Simulation summary

[DFT (r2SCAN)] TiZrSbP (P-3m1, No. 164): electron occupation of the 4d subshell per zirconium atom = 3.2, occupied Zr 4d band center relative to the Fermi level = -2.81 eV, electron occupation of the 3d subshell per titanium atom = 3.0, occupied Ti 3d band center relative to the Fermi level = -2.16 eV, electron occupation of the 5s subshell per antimony atom = 1.6, occupied Sb 5s band center relative to the Fermi level = -9.68 eV
[DFT (r2SCAN)] ZnMg2Ca3 (Cmcm, No. 63): volume = 29.6 Å3/atom